| formula | space group | functional | calculated largest gap near EF [eV] | calculated gap between the highest occupied and lowest unoccupied levels [eV] | highest spin moment of any atom [μ_B] |
|---|---|---|---|---|---|
| GaCoLa₃S₇ | P6₃ | B3PW91 | 2.154 | 2.154 | 2.523 |